Simulation summary

We ran DFT-PBEsol on In₄AlN₂As₃ (space group R3m) (fixed Ga₄AlN₂As₃ cell) and found that its frequency of the lowest Γ-point optical mode (negative values denote imaginary frequencies) is -48.18 cm⁻¹. We ran PBEsol+U on Mg2GeSiN4 (space group I-4) and found that its theoretical E_g^dir is 3.546 eV. When 1T-HfSe₂ (uniaxially strained by -0.8% along [112̄0]) is calculated with r2SCAN+D3(BJ), the frequency of the lowest Γ-point optical mode (negative values denote imaginary frequencies) is 105.5 cm⁻¹. When WIrTiAl (space group F4̄3m) is calculated with OFR2, the enthalpy of formation is -0.25 eV atom⁻¹. We ran rVV10 on Hf2VS3Se3 (space group P3m1) and found that its enthalpy of formation is -1.18 eV atom⁻¹. When BaSi (space group Pnma) is calculated with DFT-PBEsol, the DOS within ~0.4 eV of E_F is 0.464 states/eV per atom. We ran PET-OMAD-S (machine-learned potential) on Ba₅SSe₄ (space group Immm) and found that its volume per atom is 34.6 Å³/atom. We ran DFT-r2SCAN on Ba₃BrCl₅ (space group Amm2) and found that its volume per atom is 30.6 Å³/atom. When Si₂SnGe (space group Cc) (uniaxially strained by -2% along [001]) is calculated with HSEsol, the theoretical E_g^dir is 0.800 eV, the elastic strain energy is 3.983 meV atom⁻¹ and the σ_uniaxial (tensile > 0) is -2.715 GPa. We ran r2SCAN0 on Rb₂SiF₂Cl₄ (space group C2/m) and found that its theoretical energy gap is 7.12 eV. When TiCuAl₆ (space group Cmmm) is calculated with TASK, the DOS within ~0.2 eV of E_F is 0.625 states/eV per atom. We ran rSCAN on Rh₂In₂Sn (space group P3̄m1) (remark: doubtful: it includes the strain energy of another functional's geometry) and found that its enthalpy of formation is -0.47 eV atom⁻¹. We ran M06-SX on LuBiO4 (space group C2/c) and found that its theoretical E_g^dir is 2.807 eV. When Zn₆S₂SeTe₃ (space group P3m1) is calculated with DFT-PBEsol, the bulk elastic modulus is 59 GPa. We ran DFT-PBEsol on KRb₂Ag₃Sb₂ (space group R3̄m) and found that its volume per atom is 31.9 Å³/atom. We ran SCAN on CaZn₄S₅ (space group I4̄m2) and found that its CBM effective mass is 0.23 mₑ. We ran DFT-HSE06 on MoPt₃Al₂ (space group P4/mmm) (fixed MoRu₃Al₂ cell) (remark: without LO-TO splitting) and found that its highest optical phonon frequency at Γ is 385 cm⁻¹. When LaInTe2 (space group R3m) is calculated with vdW-DF, the directionally averaged hole effective mass (harmonic mean) is 0.322 mₑ. We ran DFT-r2SCAN on SrLaPd2 (space group P4/mmm) and found that its enthalpy of formation is -0.72 eV atom⁻¹. We ran DFT-PBEsol on BAl₃N₃P (space group Amm2) (remark: doubtful) and found that its one-third of the trace of the high-frequency dielectric tensor is 6.274 and its n_∞ (orientational average) is 2.505. We ran DFT-HSE06 on Pt₄SiGe (space group Imma) and found that its DOS within ~0.4 eV of E_F is 0.199 states/eV per atom. We ran DFT-r2SCAN on Ta₂W₃IrAl₂ (space group P4mm) and found that its volume per atom is 15.9 Å³/atom. We ran vdW-DF on La₂CuZn (space group R3m) and found that its volume per atom is 27.5 Å³/atom. We ran BEEF-vdW on InAlPAs (space group Pmm2) (-3.6% biaxial strain in the (010) plane) and found that its theoretical E_g^dir is 0.817 eV.